First-principles data

At the harmonic transition-state theory on RPBE//rev-vdW-DF2 level, SiFI3* dissociation into SiI3* and F* on the Si-terminated C49-TiSi2(021) surface (a < c < b) (remark: the path may rise further; only an estimate, as no saddle converged; the reactant is unbound in this method, so this means little) shows a log₁₀ of the forward rate constant kf (s⁻¹) at 200 °C of 10.2, a log₁₀ of the forward rate constant kf (s⁻¹) at 300 °C of 10.7 and a log₁₀ of the forward rate constant kf (s⁻¹) at 400 °C of 11.0.
At the rev-vdW-DF2//r2SCAN+rVV10 level, the etch step CF4(g) → CF3 (on 1 Cu) + F (on 2 Cu) (CF4 breaking its C-F bond) on bare copper (100) facet (1.01 nm² cell) (remark: not checked against measurements) shows an adsorption energy E_ads prior to reaction, with negative values for exothermic adsorption of -0.11 eV and an energy change from the separated reactants to the product of -0.11 eV.
According to r2SCAN+rVV10, the reaction O-H* + ZrCl4 → O-ZrCl3* + HCl on amorphous HfO2 with 6.7 OH per nm² (1.19 nm² cell) (remark: one patch of a glass that a learned potential made) has a Bader partial charge on the reacting Zr atom in the transition-state structure of 2.52 e and a Bader partial charge on the reacting Cl atom in the transition-state structure of -0.68 e.
At the r²SCAN level, Si segregated at the Σ5 (210)[001] symmetric tilt grain boundary in bcc W (substituting for W 0.6 Å from the boundary plane, one solute atom per 0.90 nm²) (remark: this method missed its lab check) shows an E_seg relative to a substitutional site in bulk W (negative if bound) of -2.17 eV.
At the HSE06 level, the aluminum-vacancy pair (AlTi–VO) in rutile TiO2 (No. 136) (charge 0, spin 1/2, about C1 symmetry, nucleus: O with 3 Ti at 1.87 to 2.01 Å, 2.01 Å from the atom with the most spin) shows a Fermi contact hyperfine coupling a_iso of ¹⁷O of 7.54 MHz, an anisotropic part b of the ¹⁷O hyperfine interaction (A∥ = a_iso + 2b) of -3.82 MHz, a nuclear quadrupole coupling constant of ¹⁷O of 1.22 MHz, an asymmetry of the EFG tensor of 0.88, a ∫(ρ↑ − ρ↓) dV over the atom's Voronoi cell of 0.019 electrons and an atomic s spin population ρs (PAW sphere) of -0.001 electrons.
According to LDA, Ca-doped SrTiO3 perovskite (4 Ca replacing Sr per 8 f.u.) (one quasi-random cell, stress-free, space group Pmm2, pseudocubic axes a ≤ b ≤ c) (remark: not checked against measurements; the perovskite cell's tilts and polarity may come from its cation order) has a ⟨B–X–B⟩ angle (B = octahedral cation, X = bridging anion) of 159.7 degrees.
According to r2SCAN+rVV10, HfCp(NMe2)3 adsorbed on Ge(100)-(2×1), with one H on each dimer atom (coverage 0.78 per nm², intact) has a Bader charge on the adsorbate (net, positive for electron loss) of -0.01 e and a ΔE_vac on adsorption of -0.20 eV.
According to DD-RSH-CAM, scandium substituting for hafnium (ScHf) in CdI2-type HfS2 (remark: this method missed its lab check) has a max. stable charge state q of 0.00 e and a lowest charge state that is stable of -1 e.
At the ωB97M-V//ωB97X-D3(BJ) level, the silylation channel of the gas-phase SiHCl3 + Si2Cl6 reaction leading to SiHCl2SiCl3 + SiCl4 shows an Eckart tunnelling factor κ at 100 °C for the highest TS of 1, an Eckart tunnelling factor κ at 200 °C for the highest TS of 1, an Eckart tunnelling factor κ at 300 °C for the highest TS of 1 and an Eckart tunnelling factor κ at 400 °C for the highest TS of 1.
According to r2SCAN+rVV10//rev-vdW-DF2, the reaction Ta(CH3CH(CH2)CH3)Br4* → Ta(CH3C(CH2)CH3)Br4* + H* on Al-terminated Al3Ta(110) (remark: this method puts whole depositions too far uphill) has a ΔrE for separately adsorbed species of 0.66 eV.
According to HSE06, zinc substituting for aluminum (ZnAl) in ordered Sc0.125Al0.875N (No. 8) (an ordered alloy, on the 2a site with 4 N neighbours at a mean 1.91 Å, with the pure elements as reservoirs) (remark: not checked against measurements) has a ΔHf (EF = E_VBM + Eg/2) of 3.09 eV, a lowest-formation-energy charge state at midgap of -1 e, a charge-state 0 formation energy (EF at the VB maximum) of 4.76 eV and a charge-state -1 formation energy (EF at the VB maximum) of 5.78 eV.
According to ωB97M-V//r2SCAN+rVV10, Cl2 on the bare GaN(10-10) surface (coverage 1.01 per nm², reacted: split into Cl (on N) and Cl (on Ga), 1 Cl-Cl bond opened) (remark: not checked against measurements; other products may be lower) has a reactive adsorption energy relative to the gas-phase molecule (negative = exothermic) of -3.26 eV.
According to r2SCAN+rVV10, La-substituted polar orthorhombic Hf0.5Zr0.5O2 with La on 6.25% of cation sites and 1.56% of the O sites vacant to compensate it ((001) film at -2% biaxial strain, one quasi-random Hf15Zr15La2O63 cell, single domain, axis 1 the long one and 3 along the polarization as counted from fluorite) (remark: not checked against measurements; functionals disagree widely) has a piezoelectric modulus e33 of 0.00 C m⁻².
At the rev-vdW-DF2//r2SCAN+rVV10 level, the reaction Hf(OiPr)4 → C12H27HfO4* + H* (by C-H scission; Hf(OiPr)4 = tetraisopropoxohafnium) at a full inhibitor layer of (dimethylamino)trimethylsilane (bound by SiMe3(NMe2) → SiC5H14N* + ½ H2; 1.9 per nm²) on clean (0001) surface of ruthenium (1.57 nm² cell) (remark: not checked against measurements; the inhibitors move aside, over an unknown barrier) shows a reaction energy with the products still adsorbed, referenced to the separated reactants of -0.31 eV.
According to r2SCAN ΔSCF on r2SCAN+rVV10 geometries, an N atom (bonded to 3 C, and to Mo of the surface) of intact adsorbed NMe3 on Mo(110)-(2×1) with 0.5 ML of O in threefold hollow sites (coverage 0.89 per nm²) (remark: its lab check passed, but had no case like this) has an EB(N 1s) (EF = 0, calibrated to one experimental line) of 399.65 eV.
At the r2SCAN+rVV10 level, the reaction SiMe2(nBu)(NMe2) → SiMe2(nBu)* + NMe2* (SiMe2(nBu)(NMe2) = butyl(dimethylamino)dimethylsilane) on amorphous Al2O3 with 7.2×10¹⁴ OH/cm² (2.22 nm² cell) (remark: not checked against measurements; one patch of a glass that a learned potential made; the slab has a lower form) shows a reaction energy with the products still adsorbed, referenced to the separated reactants of 0.01 eV.